Calculated properties

Within r2SCAN molecular dynamics, one impact of a neutral 8 eV He atom on clean W(100) (incident along the normal, on a line that passes 1.18 Å from W at the top and 1.37 Å from W 1.5 Å below the top, slab at 0 K, depths below the host's highest atom, negative above it) (remark: one trajectory, not a mean) is found to have a distance from the projectile to the nearest atom at 0.7 fs of 3.48 Å, a distance from the projectile to the nearest atom at 4 fs of 2.88 Å, a distance from the projectile to the nearest atom at 7.3 fs of 2.30 Å, a distance from the projectile to the nearest atom at 10.8 fs of 1.78 Å, a distance from the projectile to the nearest atom at 14.6 fs of 1.44 Å and a distance from the projectile to the nearest atom at 19.1 fs of 1.73 Å. Within r2SCAN, interstitial N in alpha-quartz SiO2 (P3221) (remark: the spin is unsure; a lower state may be missing) is found to have a μ_N in the PAW sphere at defect charge state q = +2 of 0.33 μB and a μ_N in the PAW sphere at defect charge state q = 0 of 0.24 μB. Within PBE0-D3(BJ)//ωB97X-D3(BJ), the gas-phase dissociative ionization e⁻ + Mo(NtBu)H → MoH⁺ + NtBu + 2 e⁻ (remark: not checked against measurements) is found to have a thermodynamic threshold energy at 0 K of 11.60 eV. A Zn atom (bonded to 4 O; 2.78 Å from the defect) at an O vacancy holding one H (charge -1; as H on metal; the missing O was bonded to 1 Ga and 2 Zn; nearest metals In at 1.6 Å, In at 1.8 Å, Zn at 1.9 Å, Zn at 3.5 Å and In at 3.6 Å) in amorphous phase of In-Ga-Zn-O with 5:1:3 cation stoichiometry was studied in LAK on r2SCAN geometries (remark: such values missed their lab check; a learned potential made the glass; it may ionize in a larger cell; metals trap two of the electrons, and in HSE06 such forms are almost never as stable as charge +1), where its QCC C_Q for Zn-67 equals 26.1 MHz. Within transition-state theory on r2SCAN+rVV10, HfCl4 adsorbed on a full inhibitor layer of benzenethiol (bound by PhSH → C6H5S* + ½ H2; 5.4 per nm²) on clean Cu(111) (1.48 nm² cell, gas at 10 Pa) (remark: not checked against measurements; with estimated vibrations) is found to have a log10 of the equilibrium fractional coverage by the intact molecule at 250 °C, ignoring reactions of -10.2. a pair of neutral Mg and V atoms in vacuum (lowest electronic state found, spin-unrestricted) was studied in scalar-relativistic r2SCAN, where its N_α − N_β at R = 2.4 Å equals 5 and its N_α − N_β at R = 2.6 Å equals 5. the dissociation step cyclo[CH(O)CHCHCHCHCH]_ads → C6H6_ads + O_ads on the Mo(111) slab was studied in rev-vdW-DF2, where its r(O···C) of the scissile bond in the transition structure equals 1.64 Å, its magnitude of the imaginary frequency at the transition state in the rigid-slab approximation equals 154 cm-1, its q_ads(TS), net Bader charge equals -1.71 e and its zero-point energy contribution to the forward activation barrier equals -0.02 eV. Within HSE06, AlN (wurtzite), Mg content 25% and Ta content 12.5% of cation sites (stress-free, one quasi-random Al30Mg12Ta6N48 cell, single domain) (remark: not checked against measurements) is found to have a piezoelectric coefficient e33 of 2.03 C m⁻², a piezoelectric coefficient e31 of -0.54 C m⁻², a piezoelectric coefficient e15 of -0.26 C m⁻² and a thin-film piezoelectric stress constant e31,f (clamped) of -1.52 C m⁻². Within r2SCAN with half a core hole, an O atom (neighbours In at 2.13 Å (which has 6 O), In at 2.15 Å (6 O), In at 2.18 Å (5 O)) in amorphous phase of In-Ga-Zn-O with 3:1:2 cation stoichiometry (defect-free, quenched sample 2, 1 eV broadening, energy scale calibrated to ZnO's measured peak) (remark: not checked against measurements; a learned potential made the glass) is found to have a σ_peak (O K-edge absorption, 1st of 3 peaks) of 0.91 Mb, an oxygen K-edge photoabsorption cross section at peak 2 of 3 of 0.83 Mb and a maximum cross-section of the 3rd of 3 peaks in the O K-edge absorption spectrum of 1.00 Mb. Within HISS, H_O in a-InZnO (In:Zn = 2:1) (mean over sites) (remark: a learned potential made the glass; not checked against measurements) is found to have a ΔE_r per H, empty vacancy (charge 0) + H2(g) → filled vacancy (charge +1), Fermi level at the conduction-band minimum, negative = exothermic of -0.50 eV and a ΔE_r per H, empty vacancy (charge +2) + H2(g) → filled vacancy (charge +1), Fermi level at the conduction-band minimum, negative = exothermic of -0.31 eV. C_As at the Ga core of the 30° Shockley partial dislocation in GaAs (F-43m, no. 216) (Burgers vector 1/6⟨112⟩, line along ⟨110⟩, glide plane (111), core structure: glide set, with its core atoms paired along the line, one defect per 16.0 Å of line) was studied in HSE06 on r2SCAN geometries (remark: not checked against measurements; includes the potential of a charged line, which depends on the cell), where its (+1/-1) transition level above the bulk valence band maximum for the defect at the dislocation core equals 0.76 eV. Within r2SCAN-D4//ωB97X-D3(BJ), gaseous Si2Me6 (name: hexamethyldisilane) (remark: not checked against measurements) is found to have an IE_v of 8.31 eV and an adiabatic IP of 7.49 eV.